crystal; symmetry; system; functional; remark; result
diamond cubic Si; Fd-3m; interstitial C next to interstitial N, charge -1, Cs symmetry, atom: the defect's C, with 3 Si as neighbours; r²SCAN; -; "single-atom spring constant k_max along the stiffest direction with all other atoms clamped 50.5 eV/Å²; self-force constant along the middle principal axis with the rest of the lattice frozen 21.3 eV/Å²; smallest eigenvalue of the on-site force-constant matrix with all other atoms held fixed 2.65 eV/Å²"
alpha-Al2O3; R-3c; interstitial H next to interstitial O, charge -1, C1 symmetry, atom: the defect's O, with 4 Al and 3 O as neighbours; r²SCAN; -; "single-atom spring constant k_max along the stiffest direction with all other atoms clamped 39.1 eV/Å²; self-force constant along the middle principal axis with the rest of the lattice frozen 21.6 eV/Å²; smallest eigenvalue of the on-site force-constant matrix with all other atoms held fixed 17.9 eV/Å²"
4H-carborundum; -; O interstitial paired with substitutional Mg on the Si site (O_i–Mg_Si), 4H polytype, charge 0, Cs symmetry, atom: the defect's O, with 1 C, 1 Si and 1 Mg as neighbours; r²SCAN; -; "single-atom spring constant k_max along the stiffest direction with all other atoms clamped 54.6 eV/Å²; self-force constant along the middle principal axis with the rest of the lattice frozen 19.7 eV/Å²; smallest eigenvalue of the on-site force-constant matrix with all other atoms held fixed 4.07 eV/Å²"
α-quartz SiO2; P3221; F on O's site, charge +1, C1 symmetry, atom: the defect's F, with 2 Si as neighbours; r²SCAN; -; "single-atom spring constant k_max along the stiffest direction with all other atoms clamped 20.7 eV/Å²; self-force constant along the middle principal axis with the rest of the lattice frozen 7.50 eV/Å²; smallest eigenvalue of the on-site force-constant matrix with all other atoms held fixed 4.28 eV/Å²"
monoclinic hafnium dioxide; P21/c; substitutional S on the O site paired with substitutional C on the O site (S_O–C_O), charge +1, at a 3-fold site of O, C1 symmetry, atom: the defect's C, with 1 S, 3 Hf and 2 O as neighbours; r²SCAN; -; "single-atom spring constant k_max along the stiffest direction with all other atoms clamped 26.0 eV/Å²; self-force constant along the middle principal axis with the rest of the lattice frozen 17.3 eV/Å²; smallest eigenvalue of the on-site force-constant matrix with all other atoms held fixed 6.63 eV/Å²"
m-zirconium oxide; -; H interstitial paired with a F interstitial (H_i–F_i), charge 0, C1 symmetry, atom: the defect's H, with 1 O and 1 Zr as neighbours; r²SCAN; the structure may be metastable in r2SCAN; "single-atom spring constant k_max along the stiffest direction with all other atoms clamped 45.4 eV/Å²; self-force constant along the middle principal axis with the rest of the lattice frozen 2.70 eV/Å²; smallest eigenvalue of the on-site force-constant matrix with all other atoms held fixed 2.07 eV/Å²; ΔZPE (H − D, harmonic approximation) 90 meV"